We ran r²SCAN with half a core hole on an O atom (neighbours Ga at 1.75 Å (which has 4 O), Ga at 1.78 Å (4 O)) in amorphous Ga-Zn mixed oxide with a molar Ga-to-Zn ratio of 5:1 (non-defective cell, melt-quench realization 5, spectrum broadened by 1 eV, photon energies calibrated using the experimental ZnO peak) (remark: such values missed their lab check; a learned potential made the glass) and found that its photon energy of the 5th of 5 absorption maxima at the oxygen K edge is 547.0 eV.

We ran r²SCAN with half a core hole on an O atom (neighbours In at 2.08 Å (which has 5 O), In at 2.13 Å (6 O), In at 2.27 Å (6 O), In at 2.47 Å (7 O)) in amorphous In-Ga oxide (In:Ga = 2:1) (defect-free, quenched sample 8, 1 eV broadening, energy scale calibrated to ZnO's measured peak) (remark: such values missed their lab check; a learned potential made the glass) and found that its photon energy of the 5th of 5 absorption maxima at the oxygen K edge is 546.9 eV.

We ran LAK with a full core hole on r²SCAN geometries on an O atom (neighbours Zn at 1.88 Å (which has 4 O), In at 2.02 Å (5 O), In at 2.08 Å (6 O); 3.49 Å from the defect) at an O vacancy (charge +2; the missing O was bonded to 4 In; nearest metals In at 2.3 Å, In at 2.7 Å, In at 2.7 Å, In at 2.9 Å and In at 3.5 Å) in amorphous In-Zn mixed oxide with a molar In-to-Zn ratio of 5:1 (broadened by 1 eV, energy scale aligned to the experimental peak of ZnO) (remark: such values missed their lab check; a learned potential made the glass; includes a lasting rearrangement of the glass) and found that its photon energy of the 5th of 5 absorption maxima at the oxygen K edge is 546.9 eV.

We ran r²SCAN with a full core hole on an O atom (neighbours Ga at 1.95 Å (which has 5 O), Zn at 1.97 Å (4 O), In at 2.17 Å (6 O), In at 2.43 Å (6 O)) in a-InGaZnO (In:Ga:Zn = 3:1:2) (non-defective cell, melt-quench realization 2, spectrum broadened by 1 eV, photon energies calibrated using the experimental ZnO peak) (remark: such values missed their lab check; a learned potential made the glass) and found that its photon energy of the 5th of 5 absorption maxima at the oxygen K edge is 544.4 eV.

When an O atom (of a hydroxyl; neighbours Zn at 1.99 Å (which has 4 O), Zn at 2.04 Å (4 O), Zn at 2.10 Å (5 O); H at 0.966 Å; 0.97 Å from the defect) at interstitial H (charge +1; as a hydroxyl; nearest metals Zn at 2.3 Å, Zn at 2.4 Å, Zn at 2.4 Å, Zn at 2.5 Å and Zn at 2.9 Å) in amorphous In-Zn mixed oxide with a molar In-to-Zn ratio of 1:5 (broadened by 1 eV, energy scale aligned to the experimental peak of ZnO) is calculated with r²SCAN with half a core hole (remark: such values missed their lab check; a learned potential made the glass; includes a lasting rearrangement of the glass), the photon energy of the 5th of 5 absorption maxima at the oxygen K edge is 546.8 eV.

We ran LAK with a full core hole on r²SCAN geometries on an O atom (neighbours Ga at 1.77 Å (which has 3 O), Ga at 1.83 Å (4 O), Zn at 2.08 Å (5 O); 3.12 Å from the defect) at an O vacancy (charge +2; the missing O was bonded to 1 In, 1 Ga and 1 Zn; nearest metals In at 2.1 Å, Ga at 2.4 Å, Zn at 2.7 Å, Ga at 3.6 Å and Ga at 3.7 Å) in amorphous InGaZnO4 (cooled at 3 K/ps) (1 eV broadening, energy scale calibrated to ZnO's measured peak) (remark: such values missed their lab check; a learned potential made the glass; includes a lasting rearrangement of the glass) and found that its photon energy of the 5th of 5 absorption maxima at the oxygen K edge is 545.8 eV.